DD-RSH-CAM gives the point defect Mn_Ta in anosovite-type tritantalum pentanitride (8f position, CN = 6 (N), average neighbour distance 2.09 Å) (remark: less sure for a partly filled d or f shell; this method missed its lab check) an E(−/+) - E_VBM of 0.25 eV and an E_CBM - E(−/+) of 2.06 eV.
r2SCAN+rVV10 predicts that the band of the umbrella of CH3 bonded to N (4 modes per cell) at the reacting site after the step O-Mo(NMe2)3* → O-MoH(NMe2)2* + MeN=CH2 (earlier: Mo(NMe2)4 binds at O-H and loses NMe2 as HNMe2) on α-cristobalite SiO2(101) with 4.9 single silanols per nm² (1.6 nm² cell) (remark: such values missed their lab check in r2SCAN+rVV10; the product may have lower forms) has a minimum harmonic wavenumber among the band's modes of 1409 1/cm and a position of the band's highest-lying mode in the harmonic approximation of 1453 1/cm.